Simulation summary

trigonal iridium(IV) selenide [No. 164]
functional: PBE+D3(BJ)
density of states at the Fermi energy: 0.632 states/eV per atom
average electron speed at the Fermi level: 4.402 10⁵ m/s